{"formula": "low-cristobalite SiO₂(101) (single-silanol coverage: 4.9 nm⁻²)", "case": "band of the bend of OH bonded to Si (mixed with the Si-O stretch of OH bonded to Si; the 3rd highest in wavenumber of 3 such; one mode per cell) at the reacting site after the step O-H* + SiMe2(NMe2)2 → O-SiMe(NMe2)2* + CH4, 1.6 nm² supercell", "xc": "PBEsol", "remark": "not checked against measurements; the product may have lower forms; rough, from few k-points", "in-plane infrared intensity Ix + Iy per cell [km/mol]": 250}
{"formula": "tungsten (W)", "sg": "Pm3̄n", "case": "vacancy-assisted Zn migration, substituting for W, as a complex with a vacant W site", "xc": "optB86b-vdW on r2SCAN geometries", "remark": "the same calculation in r2SCAN missed its lab check on differences between solutes", "Q with thermal equilibrium vacancies [eV]": 6.23, "Q at fixed vacancy concentration [eV]": 2.62}
{"formula": "an extra La atom in amorphous GeO2", "case": "charge +2, Fermi level at mid-gap, mean over cells' lowest sites", "xc": "r²SCAN", "remark": "not checked against measurements; a learned potential made the glass; an electronic state is unsure", "heat of solution relative to bulk La [eV]": -5.61, "solution energy with a gas-phase La atom as reference [eV]": -9.53}
{"formula": "the reaction SiICH3* → CH3* + SiI* on Si/Ti-terminated C54-TiSi2(131) (axes a < b < c)", "xc": "RPBE//rev-vdW-DF2", "intrinsic activation energy of the surface step, from the adsorbed reactant [eV]": 1.56}
{"formula": "near-interfacial N_i defect in a SiO₂/Si₃N₄ stack", "case": "in amorphous SiO₂, 5.6 Å from interface 1, coordinated by 1 O and 1 Si in charge state 0 and by 1 O and 2 Si in charge state -1", "xc": "HSE06", "remark": "one site in one model; this method missed its lab check", "Et − Ev (0/-1), a-Si₃N₄ [eV]": 2.63, "separation between the amorphous Si₃N₄ conduction-band edge and the 0/-1 trap level, EC − Et [eV]": 1.82, "Et − Ev (0/-1), a-SiO₂ [eV]": 5.02, "separation between the amorphous SiO₂ conduction-band edge and the 0/-1 trap level, EC − Et [eV]": 2.46}
{"formula": "amorphous InGaZnO₄ (a-InGaZnO₄)", "case": "Ga atom (bonded to 4 O; to 5 O without the defect; 3.63 Å from the defect) at interstitial H (charge -1; as H on metal; nearest metals Zn at 1.6 Å, In at 1.9 Å, Zn at 2.5 Å, Ga at 3.5 Å and Ga at 3.5 Å)", "xc": "r²SCAN", "remark": "not checked against measurements; a learned potential made the glass; usually not the lowest form at this charge; without the cell's charged background, about 0.2 eV higher per unit of positive charge; with the core hole its sign may differ", "ΔEB(Ga 1s, initial state) with respect to the pristine-film Ga average [eV]": 0.04, "initial-state ΔBE(Ga 1s) vs. the same atom without the defect [eV]": -0.07}
{"formula": "diamond cubic Si", "sg": "Fd-3m", "case": "Te on Si's site next to interstitial O, net spin 0 μB at charge +2 and 1 μB at charge +1", "xc": "r²SCAN", "remark": "such values missed their lab check", "relaxation energy in charge state +2, from the equilibrium geometry of charge state +1 [eV]": 0.03, "Huang–Rhys S of the final charge state +2 after a vertical transition at the geometry of charge state +1": 1.4, "ħΩ (charge +2, +2/+1 configuration coordinate) [meV]": 22, "relaxation energy in charge state +1, from the equilibrium geometry of charge state +2 [eV]": 0.03, "Huang–Rhys S of the final charge state +1 after a vertical transition at the geometry of charge state +2": 1.3, "ħΩ (charge +1, +2/+1 configuration coordinate) [meV]": 21}
{"formula": "Ru₂₄W₃₆N₄₀ (amorphous)", "case": "melted and then quenched", "xc": "r2SCAN on PBEsol geometries", "remark": "a learned potential made the glass", "rough Ru-derived fraction of the atom-projected DOS at the Fermi level [%]": 46, "rough W-derived fraction of the atom-projected DOS at the Fermi level [%]": 46, "rough N-derived fraction of the atom-projected DOS at the Fermi level [%]": 8}
{"formula": "the reaction SiH3Cl* → SiH3* + Cl* on Si-terminated Mo3Si(110) precovered with 8.9 Cl per nm²", "case": "1.35 nm² cell", "xc": "harmonic transition-state theory on optB88-vdW//rev-vdW-DF2", "remark": "the same calculation in rev-vdW-DF2 missed its lab check on clean surfaces' barriers; the saddle has no imaginary mode on a rigid slab; the layer rearranges into a higher form than its reference, and a lower one may exist; DFT didn't follow the whole path", "log10 of the forward rate constant in s⁻¹ at 200 °C": -21.1, "log10 of the forward rate constant in s⁻¹ at 300 °C": -15.7, "log10 of the forward rate constant in s⁻¹ at 400 °C": -11.9, "log10 of the reactive sticking probability at 300 °C, assuming no blocking by the layer": -28.2}
{"formula": "reaction Sc(Me-amd)Cp2* → Sc(Me-amd)(Cp)* + (Cp)* on Al/Sc-terminated Al3Sc(111)", "case": "Me-amd: N,N'-dimethylacetamidinate", "xc": "r2SCAN+rVV10//rev-vdW-DF2", "remark": "the same calculation in rev-vdW-DF2 missed its lab check; no saddle, as the path falls straight to the products", "E_max(proposed path) − E(adsorbed reactant) [eV]": 0.14, "peak energy of the proposed reaction pathway with respect to the gaseous reactant [eV]": -1.16}
{"formula": "hydroxylated monoclinic HfO₂(001) with 7.6×10¹⁴ cm⁻² bridging OH groups", "case": "reaction O-H* + Ta(NMe2)5 → O-Ta(NMe2)4* + HNMe2 (first ligand exchange), surface cell area 1.06 nm²", "xc": "HSE06-D3(BJ)//r2SCAN+rVV10", "remark": "r2SCAN+rVV10 missed its lab check on barriers; the path ends above the lowest product, and the step's own rise may be far lower", "overall energy barrier including desorption (largest rise from any state to a later one) [eV]": 0.20}
{"formula": "Ru(0001), with a quarter layer of O in hcp hollows (2×2)", "case": "surface Ru atom (bonded to O and 9 Ru, and to O of the adsorbate; 1.1 Å below the adsorbate-free surface's top heavy atom) beside intact adsorbed 2,2,6,6-tetramethyl-3,5-heptanedione (enol), coverage 0.57 per nm²", "xc": "PBEsol ΔSCF on r2SCAN+rVV10 geometries", "remark": "its lab check passed, but had no case like this", "Ru 3d5/2 core-level binding energy (CLBE, Fermi-level reference, aligned to one measured peak) [eV]": 280.10, "ΔBE(Ru 3d5/2) vs. the substrate peak [eV]": 0.10}
{"formula": "amorphous In-Ga-Zn-O (In:Ga:Zn = 3:1:1)", "case": "In atom (bonded to 5 O; 2.97 Å from the defect) at interstitial H (charge -1; as H on metal; nearest metals Zn at 1.6 Å, In at 1.9 Å, In at 3.0 Å, In at 3.4 Å and In at 3.5 Å)", "xc": "HSE06 on r2SCAN geometries", "remark": "such values missed their lab check, which had only other elements; a learned potential made the glass; usually not the lowest form at this charge", "nuclear quadrupole interaction constant C_Q(¹¹⁵In) [MHz]": -208}
{"formula": "NiSi2", "sg": "Fm-3m", "case": "Cu migration by the vacancy mechanism, on Si's site, paired with a vacancy of Si", "xc": "PBEsol on r2SCAN geometries", "remark": "not checked against measurements; activation energies built on it missed their lab check", "migration barrier in all three dimensions [eV]": 1.51, "highest saddle-point energy for solute jumps, relative to the most stable solute–vacancy pair [eV]": 1.51}
{"formula": "amorphous In-Ga-Zn-O (In:Ga:Zn = 10:1:1)", "case": "O atom (of those within 4 Å) whose 1s level changes most at an O vacancy (charge 0)", "xc": "r2SCAN with half a core hole", "remark": "such values missed their lab check; a learned potential made the glass; some sites may ionize in a larger cell; some sites aren't minima in HSE06; some sites include a lasting rearrangement of the glass", "1σ dispersion of the change in X-ray absorption centroid position at the oxygen K edge over 26 sites [eV]": 0.26, "O K-edge absorption centroid shift relative to the same atom without the defect, averaged over the 4 sites coordinated by 2 In and 1 Ga [eV]": -0.05, "centroid shift of the O K-edge X-ray absorption, same atom with versus without the defect, mean over 6 sites bonded to 3 In [eV]": -0.16, "centroid shift of the O K-edge X-ray absorption, same atom with versus without the defect, mean over 8 sites bonded to 4 In [eV]": -0.32}
{"formula": "monoclinic ZrO2", "sg": "P21/c", "case": "Ge on Zr's site next to Sc on Zr's site, charge 0, spin 1/2, about C1 symmetry, nucleus: Sc with 6 O at 2.05 to 2.28 Å, part of the defect, 2.85 Å from the atom with the most spin", "xc": "PBEsol on HSE06 geometries", "remark": "not checked against measurements; a lower, rearranged state exists", "⁴⁵Sc quadrupolar coupling constant CQ [MHz]": -29.8}